compound, symmetry, case, theory, result
CoSi₂TaZr, #119, -2% biaxial strain in the (001) plane, GGA-PBE, lattice constant a 3.735 Å; lattice constant c 11.23 Å; density 8.212 g/cm³; mean distance to the nearest neighbour 2.502 Å; shortest distance from Co to its first shell of neighbours 2.488 Å; longest distance from Co to its first shell of neighbours 2.641 Å
Mn2SeTe, P-6m2, "+1% biaxial strain in the (11-20) plane, other dimensions held", LDA, net moment 0.00 μB per atom
Hg₅S₅SeZn, #3, -, LDA, volume 24.1 Å³ per atom
Ge₃N₈Zr₃, #146, -, PET-OMat-S (machine-learned potential), energy of formation -0.67 eV per atom